Calculated properties

α-quartz SiO2 in P3221, Zr on Si's site next to a vacancy of Si, charge -1, spin 1/2, about C1 symmetry, nucleus: O with 1 O at 1.32 Å and 1 Zr at 2.42 Å, part of the defect and with the most spin by DD-PBE0 on HSE06 geometries -> isotropic ¹⁷O hyperfine constant A$_{iso}$ -71.8 MHz, b(¹⁷O) in A∥ = a + 2b -120 MHz, oxygen-17 quadrupole coupling constant (QCC) 18.5 MHz, spin-up minus spin-down electron count in the atom's Voronoi cell 0.700 electrons
monoclinic HfO$_2$, Ru atom occupying a Hf lattice site, charge +2, spin 1, about C1 symmetry, nucleus: O with 1 Ru at 1.91 Å and 2 Hf at 2.19 Å, 1.91 Å from the atom with the most spin by DD-PBE0 on HSE06 geometries -> isotropic ¹⁷O hyperfine constant A$_{iso}$ -8.00 MHz, b(¹⁷O) in A∥ = a + 2b -14.1 MHz, oxygen-17 quadrupole coupling constant (QCC) -6.38 MHz, spin-up minus spin-down electron count in the atom's Voronoi cell 0.216 electrons